First-principles data

α-cristobalite SiO2(101) surface with 4.9 single silanol groups/nm², reaction O-H* + TiCp(OMe)3 → O-Ti(C5H5)(OMe)2* + MeOH (first ligand exchange), computational cell spanning 1.63 nm^2
functional: r2SCAN+rVV10
length of the new titanium–oxygen bond in the reaction product: 1.85 Å

Sb2Te3, Te primary knock-on atom (PKA), tetradymite structure, recoil atom with 6 Sb bonds, 140-atom supercell at 0 K, r2SCAN+rVV10 equilibrium lattice, kicked along [-0.35 1 -0.65 0.03], 36° off the nearest bond, line of flight 0.9 Å from the Te atom 4.2 Å ahead, one trajectory, recoil energy 10.9 eV
functional: r2SCAN molecular dynamics
remark: an atom ends near the limit at which its site counts as vacant
final number of antimony vacancies (V_Sb): 1
final number of tellurium vacancies (V_Te): 0.00

reaction AlBr2Cl* → AlBrCl* + Br* on Al-terminated D023-ZrAl3(110)
functional: rev-vdW-DF2
remark: this method missed its lab check
intrinsic activation energy of the surface step, from the adsorbed reactant: 0.05 eV
apparent activation energy relative to the gas-phase reactant: -2.28 eV

amorphous ternary oxide containing indium and gallium in a mole ratio of 2 to 1, O atom (bonded to 2 In and 2 Ga; 3.59 Å from the defect) at an O vacancy (charge +2; the missing O was bonded to 2 In and 2 Ga; nearest metals In at 2.1 Å, Ga at 2.2 Å, In at 2.2 Å, Ga at 2.5 Å and Ga at 3.7 Å)
functional: DFT (r2SCAN)
remark: such values missed their lab check; a learned potential made the glass
¹⁷O C_Q: 4.12 MHz
ηQ: 0.77

O atom in an interstitial position near the boundary between monoclinic HfO2(001) and amorphous SiO2, 0.3 Å into the monoclinic HfO2 from interface 2, bonded to 2 O at charge +2, bonded to 2 Hf + 1 Si at charge -2, Fermi level at the VBM of monoclinic HfO2, against O2 molecules
functional: HISS
remark: one site in one model; not checked against measurements
E_f (q = +2): -2.62 eV
E_f (q = 0): 0.86 eV
E_f (q = -1): 4.20 eV
E_f (q = -2): 7.07 eV

tantalum nitride TaN (Fm-3m, No. 225), freestanding 1.76-nm-thick (100)-oriented thin film, 8-layer slab at 300 K, current in the [001] direction
functional: PBEsol on rescaled r2SCAN geometries
remark: not checked against measurements
ballistic conductance per unit width G/W: 23.3 G₀/nm
ballistic conductance normalised to cross-sectional area: 1.03 ×10¹⁵ S/m²
Sharvin conductance per unit area relative to the bulk value: 0.688
ratio of electrical conductivity to that of the bulk for a common constant relaxation time: 0.529

an O vacancy with added H near the interface of amorphous La2O3 on amorphous SiO2, 6.1 Å into the amorphous La2O3 from interface 1
functional: hybrid DFT (HSE06)
remark: one site in one model; the passivant doesn't stay bonded at the defect; its depth differs with its charge
total spin magnetisation in charge state +2: 1 μ_B
nearest-neighbor distance of the H atom, to O, charge state +2: 0.974 Å
IAO charge on the hydrogen atom (q = +2): 0.35 e
largest atomic Hirshfeld spin population, on La, charge state +2: 0.25 μ_B

amorphous Si4O5N2, reaction Si-O + HCl → Si-Cl + H-O of one molecule with one Si-O bond, at one 1.63 Å bond picked for a low transition state, with the attacked Si bonded to 3 O and 1 N, and the leaving O to 2 Si at an angle of 131° to the bond, at the transition state
functional: r2SCAN+rVV10
remark: a learned potential made the glass; the attacked bond doesn't fully break
Si–O distance for the scissile bond (attacked to departing atom): 1.75 Å
d(Si–Cl) between the attacked atom and the Cl from the molecule: 2.62 Å
distance d(Cl–H) between the molecule's Cl and the H being transferred: 1.86 Å
separation between the departing oxygen and the hydrogen being transferred: 1.04 Å

ZrO2 (Pca21), polar orthorhombic structure, axes b < c < a, in tension along [001], other stresses relaxed
functional: DFT (r2SCAN)
lowest phonon frequency at 7.5% tensile strain (small-supercell wavevectors, translational modes excluded, negative if imaginary): 3.12 THz

Si vacancy near the interface of HfO2/SiO2 on Si0.5Ge0.5(001) strained in-plane to Si, depth 7.4 Å into Si0.5Ge0.5 from interface 1 (top Si0.5Ge0.5(001)/SiO2 interface), bonded to 4 Si
functional: hybrid DFT (HSE06)
remark: one site in one model; one charge is only metastable; the defect moves or rebonds away from this site; a nearby site is lower; a lower state of another sort isn't counted; its rebonding leaves an atom further out short of a bond; not converged with the cell's size; this method missed its lab check; includes rebonding
defect transition level above the valence band of Si0.5Ge0.5 for charge +1 → 0, without lattice relaxation after the transition: 0.07 eV
ΔQ between the relaxed geometries of charge states +1 and 0: 25.4 amu^½ Å

monoclinic HfO2 (P21/c), Ta on Hf's site next to interstitial H, in its lowest form at each charge
functional: DFT (r2SCAN)
remark: the pair may not be bound; not checked against measurements
(+2/0) level relative to the valence band maximum: 2.85 eV
∂(ε(+2/0) − E_VBM)/∂P: 6 meV/GPa
pressure dependence of the (+2/0) level depth below EC, d(EC − ET)/dP: -1 meV/GPa

amorphous In-Ga-Zn-O (In:Ga:Zn = 2:3:1), O atom (bonded to 1 In and 2 Ga at 1.83 to 2.40 Å), defect-free quenched configuration #4
functional: r2SCAN with semicore states
remark: such values missed their lab check; a learned potential made the glass
¹⁷O C_Q: 4.20 MHz